{"compound": "ScRh3O6", "space_group": "Pca21", "method": "r2SCAN meta-GGA", "magnetic moment [μB/atom]": 0.0}
{"compound": "Cu3AsTe4", "space_group": "P-43m", "system": "(221) surface", "method": "r²SCAN+rVV10", "surface energy [J/m2]": 0.5}
{"compound": "ordered Hg0.2Cd0.8S", "space_group": "I-4", "measured": "Hg0.2Cd0.8S (phase not stated): density 5.492 g/cm³ (orthorhombic, calculated from X-ray cell)", "method": "r²SCAN+rVV10", "density [g/cm³]": 5.35, "energy above competing phases [meV/atom]": 12, "cohesive energy [eV/atom]": 2.81}
{"compound": "SiTe2", "space_group": "I-42d", "method": "diffusion Monte Carlo on cohesion (with LDA's fixed nodes)", "cohesive energy by diffusion Monte Carlo [eV per atom]": 3.27}